Computed values

Calculations on tetragonal intermetallic RhCd₃Cu₄ in I4/mmm, no. 139 with HSE06 yield a D(E) averaged from about 0.2 eV below to about 0.2 eV above E_F of 0.263 states/eV per atom. With PBEsol, we obtain for orthorhombic GaBSbAs in Pmm2, no. 25 a D(E) averaged from about 0.2 eV below to about 0.2 eV above E_F of 0.061 states/eV per atom. With revTPSS, we obtain for cubic Ti₃NbN (titanium niobium nitride) in Pm-3m, no. 221 (at the lattice parameters of Hf₃NbN) a D(E) averaged from about 0.2 eV below to about 0.2 eV above E_F of 0.710 states/eV per atom. Calculations on hexagonal NiAl₃ (nickel trialuminide) in P6₃/mmc, no. 194 with LDA yield a D(E) averaged from about 0.2 eV below to about 0.2 eV above E_F of 0.491 states/eV per atom. With OFR2, we obtain for orthorhombic CPb₃ in Pmmn, no. 59 a D(E) averaged from about 0.2 eV below to about 0.2 eV above E_F of 0.462 states/eV per atom. With r²SCAN, we obtain for rhombohedral NiCuO₆ (nickel copper oxide) in R-3, no. 148 (at the lattice parameters of NiCuF₆) a D(E) averaged from about 0.2 eV below to about 0.2 eV above E_F of 1.228 states/eV per atom. Calculations on hexagonal intermetallic Co₅Al in P-62m, no. 189 ((0001) plane strained biaxially by -2%) with MS-PBEl yield a D(E) averaged from about 0.2 eV below to about 0.2 eV above E_F of 0.840 states/eV per atom, a spin polarization ratio near the Fermi energy of -53.96 % and a largest on-site spin moment of 1.626 μ_B. Calculations on rhombohedral Ti₂Se₃ (titanium selenide) in R-3m, no. 166 (uniaxial strain ε = +2% along [11-20]) with BEEF-vdW yield a D(E) averaged from about 0.2 eV below to about 0.2 eV above E_F of 0.965 states/eV per atom, a total energy per atom referenced to zero strain of 1.766 meV atom⁻¹ and a σ (uniaxial, tension positive) of 1.646 GPa. Calculations on orthorhombic ScSnH₅ (scandium tin hydride) in Immm, no. 71 with EV93 yield a D(E) averaged from about 0.2 eV below to about 0.2 eV above E_F of 0.125 states/eV per atom. With SCAN, we obtain for trigonal Cr₂VWN₄ (chromium vanadium tungsten nitride) in P3m1, no. 156 (remark: doubtful: the average over energy may be far from the value at the Fermi level itself, and can even change the other way) a D(E) averaged from about 0.2 eV below to about 0.2 eV above E_F of 0.448 states/eV per atom. Calculations on α′-Ag₃In (uniaxial strain ε = +2.4% along [110]) with LDA (VWN) yield a D(E) averaged from about 0.2 eV below to about 0.2 eV above E_F of 0.297 states/eV per atom and a mean Fermi velocity ⟨v_F⟩ of 12.04 10⁵ m/s. Calculations on OsAl2B2 in P4/mbm with r²SCAN yield a D(E) averaged from about 0.2 eV below to about 0.2 eV above E_F of 0.223 states/eV per atom, a Voigt–Reuss–Hill shear modulus of 133.3 GPa, an E_VRH of 337.4 GPa, an elastic stiffness c11 of 564.3 GPa, an elastic stiffness c12 of 121.7 GPa and an elastic stiffness c13 of 93.98 GPa. Calculations on rhombohedral Lu₂C (lutetium carbide) in R-3m, no. 166 with r²SCAN yield a D(E) averaged from about 0.2 eV below to about 0.2 eV above E_F of 0.573 states/eV per atom, a mean Fermi velocity ⟨v_F⟩ of 2.270 10⁵ m/s, a Voigt–Reuss–Hill shear modulus of 44.42 GPa, an E_VRH of 112.0 GPa, an elastic stiffness c11 of 187.9 GPa and an elastic stiffness c12 of 49.90 GPa. With optPBE-vdW, we obtain for tetragonal intermetallic Cd₄Cu₃ in I4/mmm, no. 139 a D(E) averaged from about 0.2 eV below to about 0.2 eV above E_F of 0.276 states/eV per atom. Calculations on hexagonal V₃Ir₃Ge₂Si in P-62m, no. 189 (at the lattice parameters of Nb₃Ir₃Ge₂Si) with r²SCAN-L yield a D(E) averaged from about 0.2 eV below to about 0.2 eV above E_F of 0.522 states/eV per atom, a spin polarization ratio near the Fermi energy of 23.31 % and a largest on-site spin moment of 1.735 μ_B. With PBEsol, we obtain for Mn2Co3Si in P-3m1 a D(E) averaged from about 0.2 eV below to about 0.2 eV above E_F of 0.324 states/eV per atom, a spin polarization ratio near the Fermi energy of 97.88 % and a largest on-site spin moment of 2.871 μ_B. With mBEEF, we obtain for tetragonal Pd₅Ag₂Te (palladium silver telluride) in I4mm, no. 107 (uniaxial [001] strain of +2.4%, laterally clamped) a D(E) averaged from about 0.2 eV below to about 0.2 eV above E_F of 0.452 states/eV per atom. Calculations on hexagonal intermetallic Hf₃Rh₂PdAl₃ in P-62m, no. 189 with HSE06 yield a D(E) averaged from about 0.2 eV below to about 0.2 eV above E_F of 0.327 states/eV per atom. Calculations on tetragonal intermetallic Fe₂Rh₅Pt in I4/mmm, no. 139 with TPSS yield a D(E) averaged from about 0.2 eV below to about 0.2 eV above E_F of 0.860 states/eV per atom, a spin polarization ratio near the Fermi energy of 13.10 % and a largest on-site spin moment of 3.106 μ_B. With HSE06, we obtain for hexagonal intermetallic MgYPd in P6₃/mmc, no. 194 a D(E) averaged from about 0.2 eV below to about 0.2 eV above E_F of 0.528 states/eV per atom. With PBEsol+U, we obtain for hexagonal intermetallic LuHgPb in P6₃/mmc, no. 194 a D(E) averaged from about 0.2 eV below to about 0.2 eV above E_F of 0.343 states/eV per atom. With TM, we obtain for HfZrSbP in P-6m2 (on the lattice of HfZrAsP) a D(E) averaged from about 0.2 eV below to about 0.2 eV above E_F of 0.200 states/eV per atom. Calculations on Si2C3 in Imma with MS-PBEl yield a D(E) averaged from about 0.2 eV below to about 0.2 eV above E_F of 0.213 states/eV per atom. With HSE06, we obtain for Ru4NiAl5 in C2/m (+3% uniaxial strain along [010]) a D(E) averaged from about 0.2 eV below to about 0.2 eV above E_F of 0.241 states/eV per atom, a total energy per atom referenced to zero strain of 11.32 meV atom⁻¹ and a σ (uniaxial, tension positive) of 9.330 GPa.